DFT results

| Crystal | Space group | Case | Method | Remark | Result | experiment |
|---|---|---|---|---|---|---|
| tetragonal MgHg2ZnTe4 | P-4m2, no. 115 | uniaxial strain ε = +0.5% along [001] | r2SCAN+rVV10+SOC | - | direction-averaged hole mass m_h (harmonic mean) 0.108 m_0 | - |
| MgO | - | - | DFT (LDA) | - | direction-averaged hole mass m_h (harmonic mean) 0.860 m_0 | - |
| cubic Ba3SnO5 | P-43m, no. 215 | cell parameters taken from Ba3GeO5 | OFR2 | doubtful | direction-averaged hole mass m_h (harmonic mean) 1.019 m_0 | - |
| orthorhombic L-cysteine (C3H7NO2S) | - | - | r2SCAN+D3(BJ) | doubtful | direction-averaged hole mass m_h (harmonic mean) 9.131 m_0 | - |
| monoclinic GeSi13 | Cm, no. 8 | uniaxial strain ε = +1.6% along [010] | DFT (LDA) | - | direction-averaged hole mass m_h (harmonic mean) 0.219 m_0 | - |
| MgHgZnS3 | Imm2 | - | HLE17 | - | direction-averaged hole mass m_h (harmonic mean) 0.622 m_0 | - |
| monoclinic CdMg2Zn2SeTe4 | Cm, no. 8 | - | DFT (r2SCAN) | - | direction-averaged hole mass m_h (harmonic mean) 0.384 m_0 | - |
| Cs2SiH6 | Fm-3m | - | DFT (LDA) | - | direction-averaged hole mass m_h (harmonic mean) 1.512 m_0; polycrystalline shear modulus in the Voigt-Reuss-Hill approximation 10.32 GPa; VRH Young's modulus 27.01 GPa; elastic stiffness coefficient c11 35.75 GPa; elastic stiffness coefficient c12 17.40 GPa | - |
| monoclinic SrY2Se4 | P2/m, no. 10 | - | DFT (r2SCAN) | - | direction-averaged hole mass m_h (harmonic mean) 0.585 m_0; polycrystalline shear modulus in the Voigt-Reuss-Hill approximation 28.16 GPa; VRH Young's modulus 69.33 GPa; isotropic Poisson ratio (VRH) 0.231; polycrystalline P-wave velocity 4.214 km s⁻¹ | - |
| trigonal ScAl3B2N6 | P3m1, no. 156 | under 10 GPa pressure | DFT (PBEsol) | - | direction-averaged hole mass m_h (harmonic mean) 0.893 m_0 | - |
| rhombohedral CdIn2S4 | R-3m, no. 166 | - | HLE16 | - | direction-averaged hole mass m_h (harmonic mean) 1.175 m_0 | CdIn2S4 (Fd-3m): hole mass = 0.3 m_e |
| alpha-AgAlO2 | - | uniaxial strain ε = +1.5% along [11-20] | SCAN | doubtful | direction-averaged hole mass m_h (harmonic mean) 1.095 m_0 | - |